[DFT (r2SCAN)] ZrOS (P213): largest longitudinal piezoelectric stress constant = 0.66 C/m2, highest longitudinal piezoelectric charge constant d = 5.4 pC/N, maximum shear piezoelectric coefficient d = 9.4 pC/N, hydrostatic piezoelectric strain coefficient (magnitude) = 0.0 pC/N, maximum longitudinal piezoelectric voltage coefficient g33* = 34.9 mV m/N, highest thickness coupling coefficient k_t² = 1.3 %